We ran r2SCAN meta-GGA on a (110)-oriented surface of eulytine-type BGO and found that its surface energy is 0.77 J/m2.
When the (113) surface of HfZn2Al [P4/mmm] is calculated with r2SCAN meta-GGA, the surface energy is 1.96 J/m2.